{"formula": "SrMn3(P2O7)2", "sg": "P21/c", "xc": "r²SCAN+U", "mean Bader charge (Sr) [e]": 1.73, "mean Bader charge (Mn) [e]": 1.61, "mean Bader charge (P) [e]": 3.87, "mean Bader charge (O) [e]": -1.58}
{"formula": "Mg4RhAu3 intermetallic", "sg": "P4/mmm", "xc": "DFT-r2SCAN", "mean Bader charge (Mg) [e]": 1.61, "mean Bader charge (Rh) [e]": -1.76, "mean Bader charge (Au) [e]": -1.56}